First-principles data

Crystal & Case & Functional & Remark & Result \\
\hline
(101) face of α-cristobalite (SiO$_{2}$) bearing 4.9 OCH$_{3}$ groups per square nanometer & Mo(CO)6 adsorbed, slab cell with a surface area of 1.63 nm² & HSE06-D3(BJ)//r2SCAN+rVV10 & not checked against measurements; a lower, reacted state exists & molecular adsorption energy, E(surface + molecule) − E(surface) − E(molecule) -0.54 eV \\
0.25 ML O(hcp)/Ru(0001) in the (2×2) phase & MoCl5 adsorbed on a full inhibitor layer of (dimethylamino)trimethylsilane (bound by SiMe3(NMe2) → SiC3H9* + C2H6N*; 1.1 per nm²), less one molecule per cell,, slab cell with a surface area of 1.76 nm² & transition-state theory on r2SCAN+rVV10 & not checked against measurements; with estimated vibrations & Arrhenius activation energy E$_{a}$,des for desorption of the intact molecule, T = 400 °C 4.61 eV; log10 of the pre-exponential factor for molecular desorption in s⁻¹ at 400 °C 18.8; log10 of the first-order rate constant for molecular desorption in s⁻¹ at 250 °C -25.6; log10 of the first-order rate constant for molecular desorption in s⁻¹ at 400 °C -15.7; log10 of the first-order rate constant for molecular desorption in s⁻¹ at 550 °C -9.5 \\
amorphous Si3N4 with 4.3 F and 4.3 NH per nm² & reaction RuCp2 → Ru(C5H5)* + C5H5* (opening one of the surface's Si-N bonds; RuCp2 = bis(cyclopentadienyl)ruthenium), 1.16 nm² cell & HSE06-D3(BJ)//r2SCAN+rVV10 & not checked against measurements; its edge-sharing tetrahedra may be unusually reactive; one patch of a glass that a learned potential made; the slab has a lower form & ΔE, separated reactants → adsorbed products 2.01 eV \\
Cu$_{2}$O(100) with 5.6 bridging OH/nm² (model of native copper oxide) & reaction O-H* + HfCl4 → O-HfCl3* + HCl at a full inhibitor layer of 3-hexyne (bound by hexyne + H* → C6H11*; 2.8 per nm²), 1.43 nm² supercell, gas pressure 10 Pa & transition-state theory on rev-vdW-DF2//r2SCAN+rVV10 & not checked against measurements; a higher saddle may lie on the way; an unconfirmed saddle; the rate leaves out the wait in a deeper state, so may be far too fast; with estimated vibrations & log10(net TOF / s⁻¹) at 150 °C, without competing reactions 0.3; log10(net TOF / s⁻¹) at 350 °C, without competing reactions -0.2 \\
bare Mo(110) & reaction MoF6 → MoF5* + F* at a full inhibitor layer of butylphosphonic acid (bound by BuPO3H2 → PC4H10O3* + ½ H2; 5.9 per nm²), 1.54 nm² cell, gas at 10 Pa & transition-state theory on rev-vdW-DF2//r2SCAN+rVV10 & not checked against measurements; a structure isn't fully relaxed; each molecule is taken to wait as the bound ion; from a constrained structure, not a true saddle; its electronic state is in doubt; the adsorbed precursor is ionized, so this holds only at about one per cell; the inhibitors move aside, over an unknown barrier; with estimated vibrations & log10 of the first-order rate constant for reaction of the adsorbed species, in s⁻¹, at 400 °C -36.1 \\
(001)-oriented monoclinic HfO$_{2}$ with an aminated surface of 3.8 NH$_{2}$ bridges and 3.8 OH bridges per nm² & reaction Ru(tmm)(CO)3 → Ru(tmm)(CO)2* + CO (Ru(tmm)(CO)3 = tricarbonyl(trimethylenemethane)ruthenium), slab cell with a surface area of 1.06 nm² & HSE06-D3(BJ)//r2SCAN+rVV10 & r2SCAN+rVV10 missed its lab check on barriers; a lower path may exist; a lower, reacted state exists; the slab has a lower form & ΔE‡ (from the adsorbed state) 1.66 eV \\
bare cubic TaN(100), distorted & HfCl4 adsorbed on a full inhibitor layer of bis(dimethylamino)dimethylsilane (bound by SiMe2(NMe2)2 → SiC4H12N* + C2H6N*; 1.3 per nm²), 1.54 nm² cell, gas at 10 Pa & transition-state theory on rev-vdW-DF2//r2SCAN+rVV10 & not checked against measurements; its electronic state is in doubt; the ideal slab's distortion is peculiar to this cell; with estimated vibrations & log10 of the equilibrium fractional coverage by the intact molecule at 250 °C, ignoring reactions -2.4 \\
hydroxylated hexagonal La$_{2}$O$_{3}$(0001) (10.0 OH/nm²) & reaction [C4H9S]* + Ru(tmm)(CO)3 → [C4H9S]Ru(tmm)(CO)2* + CO (Ru(tmm)(CO)3 = tricarbonyl(trimethylenemethane)ruthenium) at a full inhibitor layer of butanethiol (bound by BuSH + OH* → C4H9S* + H2O; 5.8 per nm²), less one molecule per cell,, slab cell with a surface area of 1.20 nm² & rev-vdW-DF2//r2SCAN+rVV10 & not checked against measurements; other bonds change too; the slab has a lower form; the surface has many forms, and lower ones may exist & ΔE, separated reactants → adsorbed products 2.09 eV; reaction energy including product desorption, relative to the separated reactants 2.11 eV \\
bare TiN(100) & reaction RuCpEt(CO)2 → Ru(C5H5)Et(CO)* + CO* (RuCpEt(CO)2 = dicarbonyl(cyclopentadienyl)(ethyl)ruthenium), 1.16 nm² cell & r2SCAN+rVV10 & - & transition-state Bader charge of the reacting Ti atom 1.86 e; transition-state Bader charge of the reacting Ru atom 0.50 e; transition-state Bader charge of the reacting C atom 0.75 e \\
clean copper (111) surface & reaction Ru(chd)(CO)3 → Ru(chd)(CO)2* + CO* (Ru(chd)(CO)3 = tricarbonyl(1,3-cyclohexadiene)ruthenium) at a full inhibitor layer of pyridine (bound by pyridine → C5H4N* + ½ H2; 4.7 per nm²), less one molecule per cell,, 1.48 nm² supercell, gas pressure 10 Pa & transition-state theory on r2SCAN+rVV10 & not checked against measurements; an unconfirmed saddle; the inhibitors move aside, over an unknown barrier; the product can fall back, so it assumes a further step that takes 1 s; with estimated vibrations & log10(net TOF / s⁻¹) at 150 °C, without competing reactions -21.4; log10(net TOF / s⁻¹) at 250 °C, without competing reactions -20.0; log10(net TOF / s⁻¹) at 350 °C, without competing reactions -19.1 \\
Si(110), with one H on each top Si atom & reaction Si-H* + HfCp(NMe2)3 → Si-Hf(C5H5)(NMe2)2* + HNMe2 (HfCp(NMe2)3 = (cyclopentadienyl)tris(dimethylamido)hafnium), 1.25 nm² cell & r2SCAN+rVV10 & not checked against measurements & reaction energy including product desorption, relative to the separated reactants 0.19 eV \\
clean cobalt (0001) surface & reaction Hf(OiPr)4 → C12H27HfO4* + H* (by C-H scission; Hf(OiPr)4 = tetraisopropoxohafnium), slab cell with a surface area of 1.47 nm² & rev-vdW-DF2//r2SCAN+rVV10 & not checked against measurements & ΔE, separated reactants → adsorbed products -1.56 eV \\
clean NiSi(010) facet (space group No. 62 in the Pnma setting, shortest lattice vector b) & reaction HfCp(NMe2)3 → Hf(NMe2)3* + C5H5* (with further changes of bonds; HfCp(NMe2)3 = (cyclopentadienyl)tris(dimethylamido)hafnium), slab cell with a surface area of 1.13 nm² & RPBE//r2SCAN+rVV10 & r2SCAN+rVV10 missed its lab check on barriers; a lower path may exist; crowded by its periodic images; other bonds change too; the slab has a lower form & ΔE‡ (from the adsorbed state) 1.38 eV; energy of the transition state with respect to the separated reactants 2.26 eV \\
bare TiSi$_{2}$(001) in the C54 phase & reaction [C2H5O]* + Hf(NMe2)4 → NMe2* + [C2H5O]Hf(NMe2)3 (Hf(NMe2)4 = tetrakis(dimethylamido)hafnium) at a full inhibitor layer of ethanol (bound by EtOH → C2H5O* + H*; 5.1 per nm²), slab cell with a surface area of 1.57 nm² & optB88-vdW//r2SCAN+rVV10 & not checked against measurements; a surface atom is drawn up, over an unknown barrier; from a constrained structure, not a true saddle; includes a rearrangement of the surface; the slab has a lower form; the top may be a constrained point on the way into the layer & energy of the transition state with respect to the separated reactants 0.04 eV \\
amorphous MoO3 with 4.1 OH per nm² (a model of molybdenum's native oxide), carrying the product of O-H* + Ru(EtCp)2 → O-Ru(EtCp)* + EtCpH & reaction Ru(EtCp)* + H2 → RuH(EtCp)* + H* (with that H on an atom that held the fragment), slab cell with a surface area of 1.46 nm² & optB88-vdW//r2SCAN+rVV10 & not checked against measurements; one patch of a glass that a learned potential made; the reference surface relaxed to a lower form & ΔE, separated reactants → adsorbed products 0.00 eV \\
bare Ru(0001) surface relative to amorphous Al$_{2}$O$_{3}$ with 7.2 OH nm⁻² & initial uptake of (benzene)(1,3-cyclohexadiene)ruthenium with no inhibitor, 10 Pa precursor partial pressure & transition-state theory on optB88-vdW//r2SCAN+rVV10 (no better than guessing on published processes) & r2SCAN+rVV10 missed its lab check on sticking probabilities; first steps on ideal surfaces, not a film's selectivity; one patch of a glass that a learned potential made; the limits are for a further step that takes 1 s or no time; the slab has a lower form; this approach missed its lab check on selectivity; uptake on Al2O3 may be too low; uptake on Ru(0001) may be too high & upper bound on log10 of the uptake-rate ratio, Ru(0001) to Al$_{2}$O$_{3}$, at 250 °C 7.9; upper bound on log10 of the uptake-rate ratio, Ru(0001) to Al$_{2}$O$_{3}$, at 350 °C 9.7 \\